DD-r2SCANH with spin-orbit coupling predicts that Be2MgAs2 in P-3m1, No. 164 has a theoretical bandgap energy of 1.17 eV.
r2SCAN gives Al4Rh3Fe in P4/mmm, No. 123 a ΔEf of -0.92 eV/atom.
the Bethe-Salpeter equation for an X-ray absorption spectrum (on r2SCAN's bands) predicts that Sr3Ge2O7 in I4/mmm, No. 139 (element: O, site: O1) (remark: at one of O's 3 sites) has a BSE absorption cross-section at the first O K-edge peak of 1.61 Mb.
r2SCAN gives chalcopyrite ZnSiAs2 in I-42d a D_calc of 4.71 g/cm³, a formation energy ΔEcp relative to the most competing phases of -106 meV atom⁻¹ and an energy of cohesion of 3.25 eV/atom. Experimentally, it has a density of 4.7 g/cm³ (chalcopyrite).